Simulation summary

1. a-InGaZnO4 at a low density of 5.53 g/cm³, Zn atom (bonded to 4 O at 1.93 to 2.05 Å), pristine, quenched model 5: r²SCAN (remark: such values missed their lab check; a learned potential made the glass) quadrupole coupling C_Q of ⁶⁷Zn 19.4 MHz, field-gradient asymmetry η 0.54